r2SCAN meta-GGA run on monoclinic La2Nb2O12SrW in C2/c finished: MFP below which phonons contribute 50% of κ_lat at 600 K (r²SCAN, BTE) = 4.3 nm, directionally averaged lattice thermal conductivity κ_l at 600 K for a monoisotopic composition (Peierls–Boltzmann equation, r2SCAN) = 1.54 W/m·K, four-phonon scattering fraction for heat-carrying modes at 600 K from the Boltzmann transport equation with r2SCAN = 17.1 %